Computed values

Q: What does DFT (PBEsol) give for orthorhombic antipolar ZrO2 (space group No. 61, Pbca) containing lanthanum on 6.25% of its cation sites and charge-balancing oxygen vacancies on 1.56% of its O sites (in-plane lattice fixed to the polar phase's (111) plane at -3% biaxial strain, most stable orientation of this phase, one Zr30La2O63 special quasirandom structure) (remark: not checked against measurements)?
A: The smallest of the three pseudocubic lattice parameters is 4.999 Å, the bpc (apc ≤ bpc ≤ cpc) is 5.057 Å and the longest pseudocubic lattice constant is 5.220 Å.

Task: estimate the r2SCAN-D4//ωB97X-D3(BJ) result for the gas-phase abstraction TaH3Cp2 + NH2 → TaH2Cp2 + NH3 (remark: the same calculation in ωB97M-V missed its lab check on transition metals' reaction enthalpies; strong spin-orbit coupling is left out).
Answer: ΔHr(T = 298 K) -170.0 kJ/mol

Task: estimate the r2SCAN+rVV10 result for a shorted capacitor of tetragonal (P4mm) PbZr0.5Ti0.5O3 (001) between Cr(001) electrodes (16 cation planes thick, ending in (Zr,Ti)O2 below and PbO above, ordered alloy, bcc Cr strained to fit the film, abrupt single-domain model, polarized toward the top interface, at the interface that the polarization points away from) (remark: not checked against measurements).
Answer: interface distance d from the film's terminal cations to the electrode's first atomic layer 2.26 Å, buckling Δz of the first electrode plane 0.02 Å, net Bader charge on the half of the electrode adjacent to the interface 3.68 e/nm², mean QTAIM charge of the outermost O atoms in the film -1.26 e and maximum vertical offset Δz of the film's O from its outermost cations (positive toward the electrode) 0.39 Å

Task: estimate the RPBE//rev-vdW-DF2 result for the elementary step Si3H8* → SiH3SiH2SiH2* + H* on the Si termination of tetragonal WSi2(112) at 6.4 nm⁻² Br precoverage (A = 1.24 nm²) (remark: the surface itself rearranges; the layer has a lower arrangement that the search missed; the layer rearranges into a higher form than its reference, and a lower one may exist; the saddle is mainly another motion than the bond's breaking; the reactant is unbound in this method, so this means little).
Answer: activation energy from the adsorbed reactant 2.00 eV

Task: estimate the PBE0-D3(BJ) on r2SCAN+rVV10 geometries result for the reaction Sn-O + H2O → Sn-OH + H-O of one molecule with one Sn-O bond in amorphous SnO2 (at one 2.05 Å bond picked for a low transition state, with the attacked Sn bonded to 5 O, and the leaving O to 3 Sn at angles of 106° and 126° to the bond) (remark: the same calculation in r2SCAN+rVV10 missed its lab check on reaction energies; a learned potential made the glass; other bonds change too; the search is unsure in glasses with a metal; the attacked bond doesn't fully break).
Answer: reaction energy relative to the gas-phase molecule and the pristine glass (negative = exothermic) -0.88 eV

Q: What does RPBE give for B diffusion along the W Σ13(431)[-111] symmetric tilt GB (bcc) (remark: the same calculation in r2SCAN missed its lab check)?
A: The activation energy for diffusion along [-111] (including any defect formation energy) is 0.90 eV, the activation energy for diffusion along [2-57] (including any defect formation energy) is 2.90 eV, the activation energy difference relative to bulk diffusion, along the easiest direction is -0.67 eV and the activation enthalpy of s·δ·Dgb relative to volume diffusion, lowest-energy direction is -3.66 eV.

Task: estimate the LAK on r2SCAN geometries result for an O atom (bonded to 3 In; 1.49 Å from the defect) at interstitial H (charge +1; as a hydroxyl; nearest metals Ga at 2.3 Å, In at 2.6 Å, In at 2.7 Å, In at 2.9 Å and In at 2.9 Å) in a-In–Ga–Zn–O with cation ratio In:Ga:Zn = 2:3:1 (remark: such values missed their lab check; a learned potential made the glass).
Answer: ¹⁷O quadrupole coupling C_Q (eQV_zz/h) -4.09 MHz

Task: estimate the optB88-vdW//rev-vdW-DF2 result for COH(ads) → CO(ads) + H(ads) on the Rh(100) surface (remark: not checked against measurements).
Answer: surface reaction energy ΔE, each adsorbate in its own cell -0.73 eV

Task: estimate the HSE06 hybrid DFT result for a regular Ge-Ge bond with added NH near the interface of nitrided GeO2 on Ge(001) (1.1 Å deep in Ge, measured from interface 2) (remark: one site in one model; a lower structure may be missing; its rebonding leaves an atom further out short of a bond; not checked against measurements).
Answer: BE relative to a free NH radical (positive = bound), charge state +2 initial and final 3.76 eV

Q: What does RPBE//r2SCAN+rVV10 give for the reaction Al* + F* + Hhfac(g) → Al(hfac)* + HF(g) at a top Al atom (originally bonded to 3 F and 3 O) on fluorinated (0001)-oriented alpha-phase Al2O3, fluorine areal density 10.2×10¹⁴ cm⁻² (restructured surface, 1.37 nm² supercell) (remark: not checked against measurements; the surface has many rebuilt forms, and lower ones may exist)?
A: The energy change on ligand uptake is 0.04 eV.

Task: estimate the rev-vdW-DF2 result for an ordered monolayer of the amine C8H19N (R-NH2 → RNH2*, R = octyl) on bare CoSi2(111), ending in a Si-Co-Si trilayer (3.28 molecules per square nanometre, with 2 in the computational cell) (remark: this kind of calculation missed its lab check; such tilts were far too large).
Answer: mean tilt angle θ of the tails relative to the surface normal 53 degrees

Task: estimate the transition-state theory on r2SCAN+rVV10 result for the reaction Si3H8(g) → Si2H5* + SiH3* (dissociative adsorption; Si2H5 goes to the Si adatom and SiH3 to the Si rest atom) at an adatom and the nearest rest atom (bare Si and bare Si) on clean Si(111)-(2×2) adatom reconstruction (simulation cell of area 1.54 nm²) (remark: this method missed its lab check on barriers).
Answer: log10 of the gas-surface reaction rate per available site (s⁻¹) at a reactant partial pressure of 1 Torr and 400 °C 0.7, log10 of the gas-surface reaction rate per available site (s⁻¹) at a reactant partial pressure of 1 Torr and 600 °C 0.8, log10 of the gas-surface reaction rate per available site (s⁻¹) at a reactant partial pressure of 1 Torr and 800 °C 0.8, log10 of the gas-surface reaction rate per available site (s⁻¹) at a reactant partial pressure of 1 Torr and 1000 °C 0.9, log10 of the rate constant (s⁻¹) for reaction from the adsorbed state at 400 °C 8.7 and log10 of the rate constant (s⁻¹) for reaction from the adsorbed state at 600 °C 9.4

Task: estimate the DD-PBE0 on HSE06 geometries result for the (N_O + Ti_In) complex in bixbyite In2O3 [Ia-3] (charge +1, spin 1/2, on the In site with 6 O at a mean 2.19 Å, about C1 symmetry, nucleus: Ti with 5 O at 1.90 to 2.19 Å and 1 N at 2.02 Å, part of the defect, 2.02 Å from the atom with the most spin) (remark: this charge is never the stable one).
Answer: Voronoi spin population of the atom -0.028 electrons

Task: estimate the transition-state theory on RPBE with r2SCAN+rVV10's prefactor result for one Fe adatom at the A step of Ir(111), the step with a square microfacet (remark: the same calculation in r2SCAN+rVV10 missed its lab check on barriers; the prefactor is assumed, and may be tenfold off).
Answer: exchange rate per path for step descent at 25 °C 0.058 s⁻¹, exchange rate per path for step descent at 100 °C 33 s⁻¹, exchange rate per path for step descent at 250 °C 46000 s⁻¹ and exchange rate per path for step descent at 400 °C 2.5e+06 s⁻¹

Task: estimate the r2SCAN meta-GGA result for the (N_i + V_Al) complex in HfAl [Cmcm] (in a hole beside the vacant site) (remark: not checked against measurements).
Answer: formation energy relative to that of off-center N on Al's site -0.41 eV

Q: What does ωB97M-V/SMD//B3LYP-D4 give for Si–F bond cleavage in Si(OH)3-F via acid hydrolysis with H3O⁺ in water (etchant 1 mol dm⁻³, 1 additional explicit solvent water, associative mechanism) (remark: this method missed its lab check; with so few waters the separated reactants lie too high, so the etchant seems too reactive)?
A: The Gibbs free energy of association of the separated reactants into the reactant complex at 25 °C is 28.2 kJ/mol, the relative Gibbs energy of TS1 (Si-O formation, 25 °C, separated reactants taken as zero) is 60.8 kJ/mol, the ΔG of the adduct intermediate with respect to the separate reactants at 25 °C is 57.4 kJ/mol, the Gibbs free energy of TS2 (Si–F bond cleavage with H transfer) relative to the separated reactants at 25 °C is 110.9 kJ/mol and the free energy of the product complex with respect to the isolated reactants at 25 °C is 72.2 kJ/mol.

Task: estimate the RPBE on rescaled r2SCAN geometries result for an isolated 3.03 nm thick (0001) slab of TaN [P-6m2] (21 atomic layers, Ta-terminated on both sides, T = 300 K, transport along [11-20]) (remark: not checked against measurements; functionals differ widely on its moments).
Answer: ballistic-limit G/W 9.52 G₀/nm, specific ballistic conductance Gb/A 0.241 ×10¹⁵ S/m², ballistic conductance per area normalized to the bulk value 5.84 and CRTA conductivity divided by the bulk value at identical τ 5.14

Q: What does r2SCAN meta-GGA give for a Zn atom (bonded to 5 O; 3.58 Å from the defect) at an O vacancy holding one H (charge -1; as H on metal; the missing O was bonded to 1 In, 1 Ga and 1 Zn; nearest metals Ga at 1.8 Å, Zn at 2.5 Å, In at 2.6 Å, Zn at 3.0 Å and In at 3.5 Å) in a-In–Ga–Zn–O with cation ratio In:Ga:Zn = 4:2:3 (remark: such values missed their lab check; a learned potential made the glass; it may ionize in a larger cell; metals trap two of the electrons, and in HSE06 such forms are almost never as stable as charge +1; the sign means little, as η is near 1)?
A: The ⁶⁷Zn quadrupole coupling C_Q (eQV_zz/h) is -12.6 MHz and the asymmetry ηQ of the quadrupole coupling tensor is 0.91.

Task: estimate the G0W0@ωB97X-D3(BJ)//ωB97X-D3(BJ) result for gaseous Y(NH2)(OEt)2 (name: amidodiethoxoyttrium) (remark: not checked against measurements).
Answer: ionization energy of occupied level 13, counted from the highest, degenerate levels grouped 24.7 eV, ionization energy of occupied level 14, counted from the highest, degenerate levels grouped 28.9 eV, ionization energy of occupied level 15, counted from the highest, degenerate levels grouped 32.0 eV and ionization energy of occupied level 16, counted from the highest, degenerate levels grouped 32.5 eV

Q: What does PW6B95-D3(BJ)//ωB97X-D3(BJ) give for the gas-phase protolysis Rh(EtCp)(CO)2 + HCl → RhCl(CO)2 + EtCpH (EtCpH: 1-ethylcyclopentadiene) (remark: the same calculation in ωB97M-V missed its lab check on activation energies; the saddle lies below the separated products)?
A: The singlet TS enthalpy relative to isolated reactants (T = 298 K) is 92.0 kJ/mol.

Q: What does r2SCAN meta-GGA give for an O atom (neighbours Zn at 1.98 Å (which has 5 O), Zn at 2.02 Å (4 O), Zn at 2.06 Å (4 O), In at 2.08 Å (3 O); 4.28 Å from the defect) at an O vacancy holding one H (charge 0; as H on metal; the missing O was bonded to 1 In and 2 Zn; nearest metals Zn at 1.6 Å, In at 2.1 Å, In at 2.5 Å, Ga at 3.0 Å and Zn at 3.0 Å) in a-In–Ga–Zn–O with cation ratio In:Ga:Zn = 1:1:4 (remark: a learned potential made the glass; this form is never the stable one in HSE06)?
A: The s contribution to the local spin moment in the PAW sphere is 0.005 electrons and the np↑ − np↓ within the atomic PAW sphere is 0.065 electrons.

Q: What does DD-PBE0 on HSE06 geometries give for the (As_Ga + Ga_As) complex in cubic GaAs (charge -1, spin 1/2, about C3v symmetry, nucleus: Ga with 1 Ga at 2.39 Å and 3 As at 2.47 to 2.50 Å, 4.63 Å from the atom with the most spin, mean of 3 alike) (remark: this charge is never the stable one)?
A: The Voronoi spin population of the atom is 0.003 electrons.

Task: estimate the r2SCAN on r2SCAN+rVV10 geometries result for a surface N atom (bonded to H and 3 Ti, and to Al of the adsorbate; donating an H bond to N; 0.2 Å above the adsorbate-free surface's top heavy atom) beside intact adsorbed AlMe3 on fully NH-covered TiN(111), with NH on the N sites that continue the bulk lattice (adsorbed at a surface density of 1.08 × 10¹⁴ per cm²) (remark: an idealized termination).
Answer: ground-state Bader charge of N -1.72 e and q_Bader(N) with the core hole (hole charge included) -1.48 e

Q: What does rev-vdW-DF2 give for the band of the antisymmetric C-H stretch of CH3 bonded to C (2 modes per cell) at the reacting site before the step O-Hf(NEtMe)(OH)2* + H2O → O-Hf(OH)3* + HNEtMe (earlier: Hf(NEtMe)4 binds at O-H and loses NEtMe as HNEtMe, then H2O replaces the grafted group's NEtMe with OH, releasing HNEtMe (twice)) on SiO2(101) (α-cristobalite, 4.9 single silanols/nm²) (simulation cell of 1.6 nm²) (remark: not checked against measurements)?
A: The integrated IR absorption intensity per cell, polarised along the surface normal is 26 km/mol.